Simulation summary

1. MgGe2Br6 in P-3m1, no. 164, antimony substituting for germanium, 1/8 substitution: MACE-MPA-0 (machine-learned potential) (remark: doubtful: it includes the strain energy of another functional's geometry) substitution energy 1.17 eV
2. Si3GeO8 in Cmmm, Bi substituting for Si (site 2 of 2), 1 in 6: PET-OMat-S (machine-learned potential) substitution energy 7.17 eV
3. YSc2N3 in C2/m, no. 12, carbon substituting for nitrogen (site 2 of 2), 1/15 substitution: MACE-MPA-0 (machine-learned potential) substitution energy 3.48 eV
4. HfTaSe3Te in Pm, no. 6, sulfur substituting for selenium (site 4 of 6), 1/12 substitution: r²SCAN+D3(BJ) substitution energy -0.51 eV
5. ordered Si0.5Ge0.5 in I-4m2, no. 119, phosphorus substituting for silicon (next to 2 Ge and 2 Si), 1/15 substitution: PET-OMat-S (machine-learned potential) substitution energy 0.15 eV
6. In2Ga2Se3Te in P3m1, no. 156, chlorine substituting for selenium (site 3 of 3), 1/12 substitution: PBE+D3(BJ) (remark: doubtful) substitution energy 0.26 eV
7. TiNbAl6 in P4/mmm, no. 123, cadmium substituting for aluminum (next to 8 Al and 4 Nb), 1/24 substitution: vdW-DF-C09 (remark: doubtful: it includes the strain energy of another functional's geometry) substitution energy 1.24 eV
8. ZnGaPS in R3m, N substituting for S, 1 in 7: DFT-PBEsol substitution energy 2.32 eV
9. Ge7Si5 in P3m1, no. 156, bismuth substituting for silicon (site 4 of 5), 1/15 substitution: DFT-PBE substitution energy 1.20 eV
10. 4H-Ge, substitutional antimony atom (site 1 of 2), 1/32 substitution: rev-vdW-DF2 (remark: doubtful: it includes the strain energy of another functional's geometry) substitution energy 0.48 eV
11. ordered Hf0.5Ti0.5Si in Pmc21, no. 26, silver substituting for titanium, 1/8 substitution: AM05 (remark: doubtful: it includes the strain energy of another functional's geometry) substitution energy 3.19 eV
12. TaMoN2 in P3m1, no. 156, oxygen substituting for nitrogen (site 2 of 4), 1/16 substitution: r²SCAN+rVV10 (remark: doubtful: it includes the strain energy of another functional's geometry) substitution energy -0.71 eV